DFT results

BLYP predicts that Sr3AsBr3 (Pm-3m) has a computed smallest direct gap of 1.553 eV.

DFT-HSE06 gives ZnTlAlSe3Te (P1) a computed smallest direct gap of 1.298 eV.

TASK gives RbHI2 (C2/c) a computed smallest direct gap of 5.377 eV.

DD-r²SCANH predicts that BiLiS2 (R-3m) (+0.75% (0001) biaxial strain) has a computed smallest direct gap of 2.162 eV.